Simulation summary

| crystal | symmetry | system | functional | remark | result |
|---|---|---|---|---|---|
| Ba4Nb2O9 (01-12) | P-3m1 | terminated by half a plane of O, with Nb beneath, from the bulk band edges | hybrid DFT (HSE06) | - | ionization potential 5.72 eV |
| Sr2CaP2 | Ibam | P self-interstitial | r²SCAN+rVV10 with HSE06 band edges | further charges may be stable | transition level above valence band (+1/-1) 0.65 eV; transition level below conduction band (+1/-1) 1.31 eV |
| CaLaFe2O6 (010) | Pmn2_1 | terminated by 2 O, with Ca beneath | DFT (r2SCAN) | - | outer atoms move out from slab middle (O) -0.22 Å |
| monoclinic hafnium oxide | P2_1/c | Zr–Sr complex (Zr_Hf–Sr_Hf) | PBE0 | - | transition level above valence band (0/-1) 1.20 eV; transition level above valence band (-1/-2) 1.47 eV |